Calculated properties

With r2SCAN+D3(BJ), we obtain for C4H8N2O3 in P21 a directionally averaged hole effective mass (harmonic mean) of 2.357 m0.